First-principles data

HfO₄Zr (space group Pc), Ge_Hf center, spin magnetic moments of 1 and 0 μB in charge states -1 and -2, respectively by HSE06 (remark: one charge is never the lowest (negative U); the host also self-traps holes; such values missed their lab check) → emission width at 0 K (hole capture at charge -2) 0.58 eV
h-BN (space group P6₃/mmc), Hᵢ-Be_B complex, at the measured lattice, charge 0, atom: N with 1 H at 1.03 Å, 2 B at 1.48 Å and 1 Be at 1.65 Å, 1.0 Å from the defect by r²SCAN ΔSCF (remark: such values missed their lab check) → core-level N 1s binding-energy shift (relative to the perfect crystal) 1.29 eV, initial-state part of the N 1s shift (relative to the perfect crystal) 0.94 eV, final-state (screening) part of the N 1s shift (relative to the perfect crystal) 0.35 eV
clean Ag(111), ordered monolayer of the alkyne C14H26 (R-C≡CH → RCC* + ½ H2, R = dodecyl), molecular coverage 3.97 nm⁻², 2 per periodic cell by optB88-vdW on rev-vdW-DF2 geometries (remark: not checked against measurements; noisy by about 0.05 eV) → work function of the uncoated surface 4.81 eV
bare W(110), band of the Mo-C stretch of C bonded to Mo and O (mixed with the skeletal bend at C bonded to Mo and O; 2 modes per cell) at the reacting site after the step Mo(CO)6 → Mo(CO)5* + CO*, 1.1 nm² cell by r²SCAN+rVV10 (remark: not checked against measurements; the product may have lower forms) → infrared intensity (per cell, field normal to the surface) 3.6 km/mol
wurtzite AlN, Hᵢ-Ge_Al complex, charge +1, spin 1/2, about Cs symmetry, nucleus: N with 4 Al at 1.87 to 1.90 Å, 2.32 Å from the atom with the most spin by r²SCAN on HSE06 geometries (remark: this charge is never the stable one; in a test radical the isotropic part was over 25% off the all-electron value) → isotropic ¹⁴N hyperfine coupling a 10.1 MHz, axial ¹⁴N hyperfine coupling b (A∥ = a + 2b) 3.26 MHz
H-terminated Si(110) (apart from the reaction site), band of the bend of SiH bonded to three Si (8 modes per cell) at the reacting site after the step GaCl3(g) → GaCl2* + Cl* (at two bonded surface atoms (bare Si and bare Si)), supercell cross-section 1.3 nm² by PBEsol (remark: the product may have lower forms) → harmonic wavenumber (intensity-weighted mean) 589 cm-1
cubic CHf (space group Fm-3m), Agᵢ center by r2SCAN (remark: not checked against measurements; it pushes an atom of C off its site) → solution energy (against bulk Ag) 8.53 eV
orthorhombic HfO₂ (space group Pca2₁), V_O-C_O complex, charge +3, spin 1/2, on the O site with 3 Hf at a mean 2.10 Å and the O site with 4 Hf at a mean 2.18 Å, about C1 symmetry, nucleus: Hf with 7 O at 2.03 to 2.26 Å, 4.72 Å from the atom with the most spin by PBEsol on HSE06 geometries (remark: the electron may be partly the host's own; the isotropic part lacks core polarization) → isotropic ¹⁷⁷Hf hyperfine coupling a 16.0 MHz, axial ¹⁷⁷Hf hyperfine coupling b (A∥ = a + 2b) 0.89 MHz